At the MS2 level, K2MgZnAs2 (P-4m2) shows an electron band mass of 0.13 m₀.
Experimentally, TiS2 (P-3m1) has a band gap of 0.2 eV (approximate, degenerate semiconductor). At the HSE06 hybrid DFT level, cubic TiS2 (Fd-3m) shows a computed band gap of 0.3 eV.
According to B1WC, CdPb4Se5 (#166) has a computed smallest direct gap of 0.811 eV.
According to WC, NaAg3Cl3Br (P4/mmm) has a computed band gap of 0.7 eV.
At the r2SCAN+rVV10 level, Ag3V (#221) shows a formation energy of 0.3 eV per atom.
At the MACE-MPA-0 (machine-learned potential) level, Ca2MgN2 (C2/m) shows a volume per atom of 17 Å³ per atom.
At the HSE06+D3(BJ) level, 2H-niobium(IV) selenide (+4.5% shear strain between [1-100] and [0001]) shows a lowest ω_opt(Γ) (< 0 if imaginary) of 17.48 cm^-1.
At the MACE-MPA-0 (machine-learned potential) level, ScGaCO (R-3m) shows a formation energy of -1.4 eV per atom.